C₃Si₅(112̄0) surface (R3m), 6.4 Å film by DFT-PBE => E_surf 1.44 J m⁻²
rutile-type ZrO₂(100) surface (P4₂/mnm), 9.7 Å film by MS2 (remark: doubtful: it includes the strain energy of another functional's geometry) => E_surf 1.22 J m⁻² [lab value: ZrO2 (monoclinic, P21/c): mean surface energy 2.9 J/m² (surface enthalpy, hydrated surface, averaged over facets, calorimetry on nanoparticles)]
orthorhombic Cd₂SnO₄(010) surface, 9.9 Å film by PET-OMAD-S (machine-learned potential) => E_surf 0.89 J m⁻²
GaAl2As3 (I-4m2), (100) surface, 8.1 Å film by BLYP (remark: doubtful: it includes the strain energy of another functional's geometry) => E_surf 0.53 J m⁻²
HfTiNbN₃(110) surface (I4mm), 6.6 Å film by MACE-MPA-0 (machine-learned potential) => E_surf 1.25 J m⁻²
ordered Hf₀.₅Zr₀.₅O₂(001) surface (P2₁), 15.8 Å film by MACE-MPA-0 (machine-learned potential) => E_surf 2.04 J m⁻²
HfZr₂N₃(110) surface (I4/mmm), 9.2 Å film by DFT (LDA) (remark: doubtful: it includes the strain energy of another functional's geometry) => E_surf 1.99 J m⁻²
TiNiSi₂(100) surface (Pmn2₁), 7.6 Å film by DFT (LDA) (remark: doubtful: it includes the strain energy of another functional's geometry) => E_surf 1.75 J m⁻²